DFT results

## B20 PtAl [P213], (001) face, 9.7 Å thick
MEAM (force field) results
surface energy σ: 1.40 J m⁻²

## Ag2CuAl2 [Imm2], (010) face, 3.8 Å thick
r²SCAN+SOC results
remark: doubtful: it includes the strain energy of another functional's geometry
surface energy σ: 1.25 J m⁻²